Simulation summary

crystal, symmetry, case, functional, remark, result, lab value
HgGeSb2, I-42d, -, G0W0 from HSE06 with spin-orbit coupling, -, "E_inv (G0W0, negative for inverted bands) -0.90 eV; class margin from G₀W₀ quasiparticle energies 0.14 eV; persistent inversion energy in the single-shot GW approximation -0.14 eV", -
Mn2FeGa, "Imm2, #44", -, r²SCAN, -, atomic volume 13 A^3/atom, -
SrAlSbO4, "Pccn, #56", -, r²SCAN, -, atomic volume 16 A^3/atom, -
Ag2SeO4 (silver(I) selenate), "Fddd, #70", -, HSE, -, ΔHf -0.5 eV/atom, "formation enthalpy -396 kJ/mol, or -0.5863 eV/atom (298.15 K)"
FeRu2S6, P21/c, no spin, r2SCAN+rVV10, -, ΔHf -0.7 eV/atom, -
GaNbWO6, "P21/c, #14", -, r²SCAN, -, ΔHf -2.4 eV/atom, -
MgMn2Rh2P4, "P21/m, #11", -, r2SCAN+rVV10, -, atomic volume 15 A^3/atom, -
Zn3In2N4, R-3m, -, r²SCAN, -, atomic volume 14 A^3/atom, -
MgBe8C3N2, "P-3m1, #164", -, r2SCAN+rVV10, -, density 2.71 g/cc; energy above the convex hull of competing phases 10 meV per atom; crystal binding energy relative to isolated atoms 5.32 eV/atom, -
CaNiScO4, "Pc, #7", -, r2SCAN+U, -, ΔHf -2.7 eV/atom, -
Hf2ON2, "R-3m, #166", -, HSE, -, calculated Eg 2.9 eV, -
LiLaGe(11-20) slab, "P63mc, #186", -, r²SCAN, -, surface formation energy 0.9 J/m², -
NiCoTe3, R-3, -, r2SCAN+rVV10, -, net spin moment 0.0 Bohr magnetons per atom, -
BaY2Te4, C2/m, -, r2SCAN+rVV10, -, ΔHf -1.8 eV/atom, -
Ga2NbO5, "P-1, #2", -, HSE, the magnetic order is undecided, net spin moment 0.0 Bohr magnetons per atom, -
LiIn4GeBi3, "P-43m, #215", -, r2SCAN+rVV10, -, net spin moment 0.0 Bohr magnetons per atom, -
Ni3Sn4(510) slab, "C2/m, #12", spin polarisation off, r²SCAN, -, surface formation energy 1.1 J/m², -
SrLa2CuO5, "C2/m, #12", -, r²SCAN, -, ΔHf -2.9 eV/atom, -
SiO2 (silicon(IV) oxide), "C2/m, #12", spin polarisation off, r²SCAN, -, ΔHf -3.0 eV/atom, "SiO2 (α-quartz): formation enthalpy -910.7 kJ/mol (298 K, assessed for consistency with phase equilibria)"
Zr15N16, "Im-3m, #229", -, r²SCAN, -, ΔHf -1.9 eV/atom, -
Li2Mn3Rh2O10, I41, element: Li, r2SCAN+U, -, "average binding energy of lithium to the host lattice 4.61 eV; mean deinsertion voltage from the starting composition to the Li-free host 4.61 V; volume expansion on Li insertion, relative to the empty host 0.2 %; E_hull of the fully Li-depleted phase (that phase excluded from the hull) 157 meV per atom; largest linear strain after removal of all lithium 0.5 %", -
CsNa7S20, P21/c, -, HSE, -, ΔHf -0.6 eV/atom, -
CoNb4SiTe2Se2, "Ibam, #72", -, r2SCAN+rVV10, -, atomic volume 22 A^3/atom, -
Cu3MnRh4O9, "P-6m2, #187", -, r2SCAN+U, -, energy gain of the lowest magnetic state found (collinear or noncollinear) over the trial's own order 30.4 meV per magnetic atom; energy lowering due to spin noncollinearity with the structure frozen 21.9 meV per magnetic atom; angle between moments on the nearest non-collinearly aligned neighbours 120 deg; noncollinear (NCL) energy gain ΔE vs. the lowest collinear (CL) state 20.9 meV per magnetic atom; noncoplanar stabilization energy relative to the most stable coplanar or collinear spin configuration 0.0 meV per magnetic atom; magnetization allowing for noncollinear spins 0.00 T, -